Calculated properties

DFT (r2SCAN) predicts that KSbO2 [C2/c] has a ⟨dNN⟩ (K site, 6-fold coordination) of 2.855 Å.

DFT (r2SCAN) gives Cs₃KAuI₂Cl [Pm] a ⟨dNN⟩ (K site, 6-fold coordination) of 3.534 Å.

hybrid DFT (HSE06) gives potassium carbodiimide [C2/m] a ⟨dNN⟩ (K site, 6-fold coordination) of 2.899 Å.